Calculated properties

- transition state for the protolysis reaction Ga(CH<sub>3</sub>)<sub>3</sub> + CH<sub>3</sub>CH(CH<sub>3</sub>)OH → Ga(CH<sub>3</sub>CH(CH<sub>3</sub>)O)(CH<sub>3</sub>)<sub>2</sub> + CH<sub>4</sub> in the gas phase, singlet pathway: ωB97X-D3(BJ) Ga-C distance (breaking bond) 2.22 Å, Mayer bond order (MBO) of the Ga–C bond being broken 0.56, H-O distance (breaking bond) 1.22 Å, Mayer bond order (MBO) of the H–O bond being broken 0.43, length of the developing gallium–oxygen bond 2.00 Å, Mayer bond order between the bond-forming Ga and O atoms 0.51